{"formula": "MgZn7Se8", "sg": "F-43m", "case": "As on Zn's site, an ordered alloy, on the 4b site with 4 Se neighbours at a mean 2.47 Å", "xc": "DD-RSH-CAM", "shortest As–Se bond length, q = 0 [Å]": 2.56, "As displacement from the ideal lattice site, charge state 0 [Å]": 0.70, "shortest As–Zn bond length, q = -1 [Å]": 2.50, "As displacement from the ideal lattice site, charge state -1 [Å]": 0.83}
{"formula": "tetragonal ordered Mg₀.₅Zn₀.₅Se", "sg": "#115", "case": "As_Se defect, atomically ordered alloy", "xc": "DD-RSH-CAM", "shortest As–Se bond length, q = +4 [Å]": 2.37, "As displacement from the ideal lattice site, charge state +4 [Å]": 1.86, "shortest As–Se bond length, q = +3 [Å]": 2.43, "As displacement from the ideal lattice site, charge state +3 [Å]": 1.59, "shortest As–Zn bond length, q = +1 [Å]": 2.48, "As displacement from the ideal lattice site, charge state +1 [Å]": 0.64}